Simulation summary

DFT-PBEsol predicts that PtNi3Cu2Al4 (P3m1, #156) (-0.5% biaxial strain in the (10-10) plane) has a c-axis length of 9.761 Å, a mass density of 7.426 g/cm³, an avg. NN distance rNN of 2.381 Å, a smallest first-neighbour distance of platinum of 2.518 Å, a distance from platinum to the furthest atom in its first coordination sphere of 2.775 Å and a lattice strain perpendicular to the (10-10) planes of 0.499 %.
DFT-PBEsol gives shandite-type Ni3Tl2S2 (-1.5% biaxial strain in the (10-10) plane) a c-axis length of 13.50 Å, a mass density of 9.410 g/cm³, an avg. NN distance rNN of 2.304 Å, a smallest first-neighbour distance of thallium of 2.669 Å, a distance from thallium to the furthest atom in its first coordination sphere of 2.762 Å and a lattice strain perpendicular to the (10-10) planes of 1.620 %.
DFT-r2SCAN gives NaScF4 (P-6) (+2% biaxial strain in the (11-20) plane) a c-axis length of 6.617 Å, a mass density of 3.712 g/cm³, an avg. NN distance rNN of 2.184 Å, a smallest first-neighbour distance of fluorine of 2.133 Å, a distance from fluorine to the furthest atom in its first coordination sphere of 2.743 Å and a lattice strain perpendicular to the (11-20) planes of -1.884 %.
DFT-PBE predicts that Cu2Sc3GaO8 (R-3m, #166) (+3% biaxial strain in the (11-20) plane) has a c-axis length of 15.22 Å, a mass density of 4.472 g/cm³, an avg. NN distance rNN of 2.038 Å, a smallest first-neighbour distance of copper of 2.012 Å, a distance from copper to the furthest atom in its first coordination sphere of 2.237 Å and a lattice strain perpendicular to the (11-20) planes of -2.727 %.
DFT-PBE predicts that CZTS (I-42m, #121) (+2.4% biaxial strain in the (100) plane) has a c-axis length of 11.22 Å, a mass density of 4.383 g/cm³, an avg. NN distance rNN of 2.357 Å, a smallest first-neighbour distance of copper of 2.330 Å and a distance from copper to the furthest atom in its first coordination sphere of 2.335 Å. Experimentally, unstrained Cu2ZnSnS4 (kesterite, I-42m) has a = 5.427, c = 10.848 Å (powder, X-ray diffraction) and a density of 4.54 g/cm³ (powder, measured density, not X-ray, direct density measurement).
DFT-PBEsol predicts that GaBAs2 (R3m, #160) (-1% biaxial strain in the (10-10) plane) has a c-axis length of 18.29 Å, a mass density of 5.343 g/cm³, an avg. NN distance rNN of 2.164 Å, a smallest first-neighbour distance of boron of 2.051 Å, a distance from boron to the furthest atom in its first coordination sphere of 2.230 Å and a lattice strain perpendicular to the (10-10) planes of 0.557 %.
PBE+D3(BJ) gives TaTe2 (R-3m) (-1.5% uniaxial strain along [11-20]) a c-axis length of 20.62 Å, a mass density of 9.422 g/cm³, an avg. NN distance rNN of 2.785 Å, a smallest first-neighbour distance of tellurium of 2.785 Å, a distance from tellurium to the furthest atom in its first coordination sphere of 2.791 Å and an average lateral strain of 0.298 %. As measured, unstrained TaTe2 (rhombohedral, R-3m) has a density of 9.4 g/cm³.
DFT (LDA) predicts that InGaAl2N4 (I-4) (+1.2% uniaxial strain along [100]) has a c-axis length of 8.940 Å, a mass density of 5.305 g/cm³, an avg. NN distance rNN of 1.920 Å, a smallest first-neighbour distance of indium of 2.116 Å, a distance from indium to the furthest atom in its first coordination sphere of 2.116 Å and an average lateral strain of -0.425 %.